First-principles data

With PBE+D3(BJ), we obtain for TiBr₃Cl (space group P2) a mean atomic volume of 28.3 Å^3/atom.
Calculations on a 2D form of GaIn₂S₄ (space group P3m1) (1L) with PBEsol+D3(BJ) yield a theoretical bandgap energy of 0.00 eV.